Calculated properties

- Tl2U2HfSe6 (C2/m): r2SCAN+rVV10 shifted to the HSE06 gap n(0) 3.60, electronic dielectric constant 12.9, refractive index at 589 nm 2.29, birefringence in the long-wavelength limit 1.294, birefringence (λ = 589 nm) 0.976, direct absorption edge (α = 1 μm⁻¹) 0.83 eV
- K3Pb2S6U (C2/m): r2SCAN+rVV10 shifted to the HSE06 gap n(0) 2.41, electronic dielectric constant 5.79, refractive index at 589 nm 2.59, birefringence in the long-wavelength limit 0.239, birefringence (λ = 589 nm) 0.334, direct absorption edge (α = 1 μm⁻¹) 2.64 eV
- GaO6RuSb (P42nm): r2SCAN shifted to the HSE06 gap n(0) 2.26, electronic dielectric constant 5.10, refractive index at 589 nm 2.37, birefringence in the long-wavelength limit 0.192, birefringence (λ = 589 nm) 0.224, direct absorption edge (α = 1 μm⁻¹) 2.69 eV
- selenium monosulfide (P1): r2SCAN+rVV10 shifted to the HSE06 gap n(0) 2.70, electronic dielectric constant 7.28, refractive index at 589 nm 3.02, birefringence in the long-wavelength limit 0.681, birefringence (λ = 589 nm) 0.832, direct absorption edge (α = 1 μm⁻¹) 2.48 eV